an NbOI2-type monolayer of NbOCl2, at +4% biaxial strain, uniform polarization reversal at fixed lattice by r²SCAN (remark: not checked against measurements) => switching barrier 204.93 meV per 8-atom cell